Computed values

PET-MAD-S 1.6 (machine-learned potential) run on aluminum gallium phosphide AlGaP2 [P3m1] finished: formation energy from the elements = -0.6 eV atom⁻¹
MACE-MPA-0 (machine-learned potential) run on CdSiN2 [R3m] finished: formation energy from the elements = -0.2 eV atom⁻¹
GGA-PBEsol run on potassium hexafluorotantalate(V) [P42/mcm] finished: formation energy from the elements = -3.3 eV atom⁻¹
GGA-PBE run on tantalum niobium phosphide Ta2NbP3 [P-62c] (remark: doubtful: it includes the strain energy of another functional's geometry) finished: formation energy from the elements = -0.4 eV atom⁻¹
LDA run on 4H-ZnS [P63mc] finished: formation energy from the elements = -1.0 eV atom⁻¹; vs measured: ZnS (phase not stated): formation enthalpy = -206 kJ/mol (298 K)
PET-OMat-S (machine-learned potential) run on magnesium zinc antimonide MgZn5Sb4 [P-42m] finished: formation energy from the elements = 0.1 eV atom⁻¹
WC run on intermetallic PdCuSn2 [Pnnm] finished: formation energy from the elements = -0.2 eV atom⁻¹
RPBE run on intermetallic Mn2PtNi [P4/mmm] (remark: not the ground state; doubtful: it relaxed to a cell whose proportions differ from the given one's by over 8%) finished: formation energy from the elements = -0.3 eV atom⁻¹
PBE+rVV10L run on potassium magnesium scandium nitride KMgScN2 [P-4m2] finished: formation energy from the elements = -0.8 eV atom⁻¹
LDA run on As2Sb2SeTe5 [Pm] (remark: doubtful: it includes the strain energy of another functional's geometry) finished: formation energy from the elements = -0.1 eV atom⁻¹
GGA-PBEsol run on molybdenum oxide Mo3O [P-31c] finished: formation energy from the elements = -0.3 eV atom⁻¹
r²SCAN run on SnZnSSe [P3m1] (remark: doubtful: it includes the strain energy of another functional's geometry) finished: formation energy from the elements = -0.5 eV atom⁻¹
LDA run on GeSc2Te4 [I-4m2] finished: formation energy from the elements = -0.9 eV atom⁻¹
GGA-PBE run on Cs2Zn3N2Te [P6/mmm] finished: formation energy from the elements = -0.2 eV atom⁻¹
GGA-PBE run on InCu7O4 [C2/m] finished: formation energy from the elements = -0.4 eV atom⁻¹
PBE+U run on strontium copper nickel fluoride SrCuNiF6 [P-31c] finished: formation energy from the elements = -2.8 eV atom⁻¹
PW91 run on WSiC2 [P3m1] (remark: doubtful: it includes the strain energy of another functional's geometry) finished: formation energy from the elements = 0.2 eV atom⁻¹
r²SCAN run on nickel palladium silicide NiPdSi2 [P21] finished: formation energy from the elements = -0.3 eV atom⁻¹
GGA-PBEsol run on V2S3Se, two-dimensional structure finished: formation energy from the elements = -0.9 eV atom⁻¹
SevenNet-0 (machine-learned potential) run on Nb2CIn MAX phase finished: formation energy from the elements = -0.5 eV atom⁻¹
PET-OMat-S (machine-learned potential) run on GeSc2Se2Te2 [P1] finished: formation energy from the elements = -1.0 eV atom⁻¹
PET-OMat-S (machine-learned potential) run on Ag3PS3 [R3c] finished: formation energy from the elements = -0.1 eV atom⁻¹
GGA-PBEsol run on Ge5S8Se2 [P-3m1] (remark: doubtful: it includes the strain energy of another functional's geometry) finished: formation energy from the elements = -0.3 eV atom⁻¹
GGA-PBE run on intermetallic Ti13Cr8Al9 [R3m] finished: formation energy from the elements = -0.1 eV atom⁻¹
SevenNet-l3i5 (machine-learned potential) run on AlBiLaScO6 [R3] finished: formation energy from the elements = -2.8 eV atom⁻¹
GGA-PBEsol run on TiSi3O8 [Cmmm] finished: formation energy from the elements = -2.8 eV atom⁻¹
PET-OMat-S (machine-learned potential) run on niobium chromium boride Nb2CrB2 [P4/mbm] finished: formation energy from the elements = -0.6 eV atom⁻¹
SevenNet-0 (machine-learned potential) run on intermetallic AgNiSn2 [P-3m1] finished: formation energy from the elements = -0.1 eV atom⁻¹
revTPSS run on bismuth iron oxide [R3m] finished: formation energy from the elements = -1.2 eV atom⁻¹
GGA-PBE run on BC2O [Pmm2] (remark: doubtful: it includes the strain energy of another functional's geometry) finished: formation energy from the elements = -0.2 eV atom⁻¹
PBE+U run on sodium strontium vanadium oxide NaSrVO4 [Pnma] finished: formation energy from the elements = -2.8 eV atom⁻¹
MACE-MPA-0 (machine-learned potential) run on LiAgNb2O6 [R3] finished: formation energy from the elements = -2.3 eV atom⁻¹